1. Sc<sub>6</sub>CSe<sub>3</sub> (P2<sub>1</sub>/c): r²SCAN average Sc Bader charge 1.33 e, average C Bader charge -2.85 e, average Se Bader charge -1.71 e
2. LiLaZn2Ge2 (P-3m1): r²SCAN occupation n_4s per Ge atom 1.5, occupied Ge 4s band center relative to the Fermi level -8.83 eV, occupation n_4p per Ge atom 3.7, occupied Ge 4p band center relative to the Fermi level -2.74 eV
3. Pt<sub>4</sub>PdV<sub>5</sub> (P4/mmm): r²SCAN largest sphere-integrated spin magnetic moment 1.22 μB
4. Pt2Al3 (P-3m1): r²SCAN CIE L* 70, CIE 1976 a* coordinate -3, b* -6, colour coordinate C* (CIELAB) 6
5. V<sub>4</sub>CsSe<sub>8</sub>O<sub>24</sub>Cl (I4): r2SCAN+U shifted to the HSE06 gap photon energy at which the direct absorption coefficient reaches 1 μm⁻¹ 3.45 eV, calculated absorption threshold measured from the band-gap energy 0.12 eV, photon energy at which the direct absorption coefficient reaches 10 μm⁻¹ 5.25 eV, direct absorption coefficient at 589 nm 0.00 per μm, ideal solar cell efficiency for a 0.5 μm thick absorber with direct absorption only 1.3 %
6. Rh<sub>6</sub>HfSi<sub>4</sub> (P-6m2): r²SCAN bulk modulus 238 GPa
7. Ni<sub>3</sub>Sb (Pm-3m): r²SCAN magnetization 0.092 T, electron spin polarisation at ε<sub>F</sub> 21 %
8. SnMgTe<sub>2</sub> (R-3m): r2SCAN+rVV10 λ<sub>dip</sub> (reflectance) 490 nm, reflectivity at the bottom of the spectral dip 44 %
9. orthorhombic perovskite MnLaO<sub>3</sub>: r2SCAN+U D(E<sub>F</sub>) 0.092 per eV per atom
10. Sc<sub>2</sub>CuNaSe<sub>4</sub> (Cmcm): r2SCAN + SOC spin-splitting energy ΔE (VB) 0.00 meV, valence-band linear Rashba/Dresselhaus spin-splitting coefficient 0.00 eV Å, spin-splitting energy ΔE (CB) 0.00 meV, CB spin-splitting coefficient α 0.00 eV Å
11. RuTaSi (Pnma): r²SCAN D(E<sub>F</sub>) 0.63 per eV per atom
12. Ba4Nb3VO12 (Im-3m): r2SCAN+U ε<sub>1</sub> at 633 nm 0.92, imaginary part of the dielectric function at 633 nm 2.1
13. AlPt (C2/m): r²SCAN atomic volume 14.6 Å³/atom
14. Pd<sub>3</sub>Sr<sub>2</sub>Sb<sub>2</sub> (P2<sub>1</sub>/c), 121Sb Mössbauer spectrum: r2SCAN+rVV10 Sb isomer shift relative to InSb 1.42 mm/s, signed quadrupole coupling constant (QCC) of Sb -10.34 mm/s, principal component of the electric field gradient at the antimony site 23.6 ×10²¹ V/m², antimony electric field gradient (EFG) asymmetry parameter 0.30
15. CuRa<sub>2</sub>Si<sub>2</sub>O<sub>7</sub> (P-42<sub>1</sub>m): r2SCAN+U heat of formation -2.83 eV atom⁻¹
16. K2TiGeS5 (Cmc21): r2SCAN+rVV10 atomic volume 24.2 Å³/atom